Simulation summary

With HSE06, we obtain for PtSiS (space group Pca2_1) a computed E_gap of 1.88 eV. Calculations on AlSn2TaO6 (space group P-31c) with HSE06 yield a computed E_gap of 3.46 eV. Calculations on BaAl2O4 (space group P6322) with r²SCAN yield a computed E_gap of 4.54 eV. In the lab, BaAl2O4 (P63) shows a band gap of 5.8 eV (approximate). With optB86b-vdW, we obtain for CuPdTe3 (space group R3m) a computed E_gap of 0.00 eV.